Computed values

crystal	symmetry	system	functional	remark	result
Ag3PO4	P-43n	+0.8% uniaxial strain along [001]	sX-LDA	-	computed band gap 1.85 eV
pyrochlore Lu2O7Pt2	-	-	r²SCAN	-	mean electron effective mass 1.14 electron masses
palladium cobalt nickel boride PdCoNi2B4	Pm	-	WC	-	density of states within about 0.2 eV of the Fermi level 0.519 states/eV per atom
CaCu2GeSe4	I-4	-	optB88-vdW	doubtful	hole mass (harmonic mean over directions) 0.407 m_e
KTaSe2	P63/mmc	-	revPBE0	-	computed band gap 1.77 eV
cesium sodium vanadium selenide CsNa2VSe4	I-42m	-	GGA-PBEsol	-	bulk modulus 20 GPa
intermetallic Ti2CoCu	P4/mmm	-	optB88-vdW	-	formation energy -0.24 eV per atom
SrCuS2	Cmcm	-	WC	doubtful: it includes the strain energy of another functional's geometry	formation energy -1.16 eV per atom
TiV3In2Ge2	P3m1	-	GGA-PBEsol	-	volume 17.3 Å³ per atom
lutetium nickel silicide LuNi3Si2	P6/mmm	+1.5% (0001) biaxial strain, out-of-plane dimension fixed	GGA-PBEsol	-	density of states within about 0.2 eV of the Fermi level 0.659 states/eV per atom; energy relative to the unstrained cell 6.017 meV/atom; mean in-plane stress, positive in tension 5.202 GPa
intermetallic Eu2Pd2Ag	C2/c	-	r²SCAN	-	formation energy -0.63 eV per atom
silver tantalum niobium antimonide AgTaNbSb3	I2_12_12_1	-	r²SCAN	-	density of states within about 0.4 eV of the Fermi level 0.515 states/eV per atom